Computed values

According to r2SCAN+rVV10, MgZnSi2P4 (Pc, monoclinic) has a shear elastic modulus of 45 GPa and an elastic modulus (E) of 115 GPa. According to r2SCAN+D4, 2H-MoTe2 has a shear elastic modulus of 28 GPa and an elastic modulus (E) of 67 GPa. At the r2SCAN+rVV10 level, LiZr4Rh4Cu3Sn4 (P-43m, cubic) shows a shear elastic modulus of 43 GPa and an elastic modulus (E) of 118 GPa. At the PBEsol level, Sc3Ge2Se3 (I4/mmm) shows a shear elastic modulus of 51 GPa and an elastic modulus (E) of 127 GPa. At the r²SCAN level, Ag2AuRhS4 (Pbam, orthorhombic) shows a shear elastic modulus of 26 GPa and an elastic modulus (E) of 70 GPa. At the r²SCAN level, IrBe (P-6m2) shows a shear elastic modulus of 132 GPa and an elastic modulus (E) of 337 GPa. At the r2SCAN+rVV10 level, Ba2RuC18H18Cl6 (P-1, triclinic) shows a shear elastic modulus of 33 GPa and an elastic modulus (E) of 81 GPa. At the r²SCAN level, MgHfTaN3 (P-6m2, hexagonal) shows a shear elastic modulus of 158 GPa and an elastic modulus (E) of 388 GPa.